Task: estimate the r2SCAN meta-GGA result for GeV4Se8 (No. 119).
Answer: formation enthalpy -0.8 eV atom⁻¹